| Formula | Space group | Case | Method | Remark | Result |
|---|---|---|---|---|---|
| quartz (SiO2) | P3221, #154 | Ga_Si–Al_Si complex, most favourable atomic arrangement for each defect charge | HSE06 | the supercell may bias an open shell's anisotropy; not checked against measurements | slope of the formation energy with tensile biaxial strain in the (001) plane (charge -1, Fermi level at the valence band top) -79 meV/%; slope of the formation energy with tensile strain under uniaxial stress along [100] (charge -1, Fermi level at the valence band top, minimum over orientations) -51 meV/%; slope of the formation energy with tensile strain under uniaxial stress along [100] (charge -1, Fermi level at the valence band top, maximum over orientations) -31 meV/% |
| θ-Al2O3 | - | Va_O–Hf_Al complex, most favourable atomic arrangement for each defect charge | HSE06 | the supercell may bias an open shell's anisotropy; not checked against measurements | slope of the formation energy with tensile biaxial strain in the (001) plane (charge 0) -162 meV/%; slope of the formation energy with tensile strain under uniaxial stress along [100] (charge 0) -8 meV/% |
| monoclinic Ga2O3 | - | Ti_Ga–Li_Ga complex, most favourable atomic arrangement for each defect charge | DD-r2SCAN | the supercell may bias an open shell's anisotropy; not checked against measurements | slope of the formation energy with tensile biaxial strain in the (001) plane (charge 0) -66 meV/%; slope of the formation energy with tensile strain under uniaxial stress along [100] (charge 0) -45 meV/% |
| rutile SnO2 | P42/mnm, #136 | Ir_Sn, most favourable atomic arrangement for each defect charge | DD-r2SCAN | the supercell may bias an open shell's anisotropy; not checked against measurements | slope of the formation energy with tensile biaxial strain in the (001) plane (charge +1, Fermi level at the valence band top) 119 meV/%; slope of the formation energy with tensile strain under uniaxial stress along [100] (charge +1, Fermi level at the valence band top) 24 meV/% |
| monoclinic HfO2 | P21/c, #14 | Ta_Hf–Ca_Hf complex, most favourable atomic arrangement for each defect charge | r2SCAN | the pair may not be bound; the supercell may bias an open shell's anisotropy; not checked against measurements | slope of the formation energy with tensile biaxial strain in the (001) plane (charge -3, Fermi level at the valence band top) -234 meV/%; slope of the formation energy with tensile strain under uniaxial stress along [100] (charge -3, Fermi level at the valence band top) -187 meV/% |
| ordered Hf0.5Zr0.5O2 | Pc, #7 | Y_Hf–W_Hf complex, ordered alloy, lowest-energy configuration for each charge state | HSE06 | the supercell may bias an open shell's anisotropy; not checked against measurements | slope of the formation energy with tensile biaxial strain in the (001) plane (charge -1, Fermi level at the valence band top) -74 meV/%; slope of the formation energy with tensile strain under uniaxial stress along [100] (charge -1, Fermi level at the valence band top) 9 meV/% |